Task: estimate the VASP (PBEsol with hybrid band edges) result for 10^19.15 cm⁻³ Zn-doped GaAs from growth at 800 °C and anion share 0.5.
Answer: log₁₀ of the hole density in cm⁻³ 19.15, log10 of the compensating charge concentration in cm⁻³ 15.57, log10 dopant solubility [cm^-3] 19.91 and chemical-potential supersaturation -0.328 eV

Task: estimate the DFT code (r2SCAN) result for 4H-SiC grown at T = 2200 °C with anion share 1 and doped with Al to 10^18.8 cm^-3.
Answer: log₁₀ of the hole density in cm⁻³ 18.08, log10 of the compensating charge concentration in cm⁻³ 13.84 and chemical-potential supersaturation -1.57 eV

Q: What does VASP (PBEsol) give for sodium-doped SnO with a dopant concentration of 10^19.8 cm⁻³, grown at 400 °C with anion share 1 and a hydrogen partial pressure of 10^−3 bar (remark: hydrogen from H2 or its compound with the anion, whichever gives it the lower chemical potential)?
A: The log₁₀ of the hole density in cm⁻³ is 19.87, the acceptor depth is 0.0606 eV and the chemical-potential supersaturation is 0.239 eV.

Q: What does VASP (PBEsol with hybrid band edges) give for 10^20.4 cm⁻³ Nb-doped WS2 from growth at 900 °C and anion share 0.85?
A: The log₁₀ of the hole density in cm⁻³ is 19.84, the log10 dopant solubility [cm^-3] is 20.41 and the chemical-potential supersaturation is -0.0394 eV.

Q: What does VASP (PBEsol) give for AlAs incorporating 40% GaAs and 10^19.45 magnesium atoms per cm³, grown at 900 °C with anion share 0.66 under a hydrogen pressure of 10^−1 bar and subsequently heat-treated at 450 °C?
A: The log₁₀ of the hole density in cm⁻³ is 19.45, the log10 of the compensating charge concentration in cm⁻³ is 15.83, the log10 dopant solubility [cm^-3] is 19.56 and the chemical-potential supersaturation is -0.0446 eV.

Q: What does VASP (PBEsol with hybrid band edges) give for SnSe, doped with 10^19.77 cm⁻³ Na, grown at 520 °C with anion share 1?
A: The log₁₀ of the hole density in cm⁻³ is 19.78, the log10 of the compensating charge concentration in cm⁻³ is 15.35 and the chemical-potential supersaturation is -0.123 eV.

Q: What does VASP (PBEsol with hybrid band edges) give for InP, doped with 10^17.6 cm⁻³ Mg, grown at 720 °C with anion share 1 and 10^−1 bar of hydrogen, annealed at 550 °C?
A: The log₁₀ of the hole density in cm⁻³ is 17.39, the acceptor depth is 0.0331 eV, the log10 of the compensating charge concentration in cm⁻³ is 16.93 and the chemical-potential supersaturation is 0.242 eV.

Q: What does VASP (PBEsol) give for P- and S-doped CdTe (N_P = 10^17 cm⁻³, N_S = 10^17.5 cm⁻³, T_growth = 900 °C, anion share = 0.1)?
A: The log₁₀ of the hole density in cm⁻³ is 16.93, the log10 of the compensating charge concentration in cm⁻³ is 16.34 and the chemical-potential supersaturation is -0.819 eV.